First-principles data

## As2S2Se [R-3m]
rVV10 results
elastic stiffness coefficient c33: 46.02 GPa
elastic stiffness coefficient c44: 22.43 GPa
isotropic Poisson ratio (VRH): 0.245

## AuCl [I41/amd], under biaxial strain of +3% in the (001) plane, other dimensions fixed
r2SCAN meta-GGA results
remark: doubtful
average nearest-neighbour interatomic distance: 2.307 Å
d_min(Au–first shell): 2.307 Å
longest Au–neighbour distance in the first coordination sphere: 2.307 Å

## hexagonal Sb2Te, (10-10) in-plane biaxial strain of +1.5%
LDA+SOC results
density of electronic states g(E) within roughly 0.2 eV on either side of the Fermi level: 0.082 states/eV per atom

## ordered Ca0.5Sr0.5F [R-3m]
HSE06 hybrid DFT results
remark: without LO-TO splitting
top zone-centre optical mode: 284 cm⁻¹